Simulation summary

Compound; Case; Theory; Mean lateral stress at the highest normal stress, tension positive [GPa]; Boundary-plane shear stress at maximum normal stress [GPa]
Σ3 (11-1)/(-1-15)[1-10] asymmetric tilt grain boundary in fcc Cu; 0 K tensile test along the GB normal without lateral cell relaxation, 450 eV cutoff, 39-site bicrystal with a minimum width of 2.5 Å and a boundary every 14 Å; DFT (r2SCAN); 11.0; 1.1